Calculated properties

Calculations on BaV2Sb2 in Pmm2 with DFT-r2SCAN yield a largest site-resolved magnetic moment of 1.91 μB, a magnetisation μ0M of 0.00 T and an unsigned degree of spin polarisation at EF of 0.00 %.
Calculations on ZrTi2Cr3Ge3 in Amm2 with DFT-r2SCAN yield a largest site-resolved magnetic moment of 2.54 μB, a magnetisation μ0M of 0.46 T, an unsigned degree of spin polarisation at EF of 5 % and a min(E_non-FM) − EFM of 130 meV per magnetic atom.